DFT results

* C, sheet: DFT (r2SCAN) (remark: doubtful) work function 4.30 eV
* Na6ZnAl2 (C2/m): SevenNet-l3i5 (machine-learned potential) formation energy 0.08 eV/atom